Computed values

crystal  case  method  weakest principal component of the ¹H hyperfine interaction [MHz]  intermediate-magnitude principal value of the ¹H hyperfine tensor [MHz]  largest-magnitude principal value of the ¹H hyperfine tensor [MHz]
4H-SiC  nearest-neighbor H_{i}–V_{Si} pair, 4H polytype, charge -1, spin 1, on the hexagonal site of Si, about C3v symmetry, nucleus: H with 1 C at 1.10 Å, part of the defect, 2.49 Å from the atom with the most spin  HSE06  -0.15  -0.15  1.39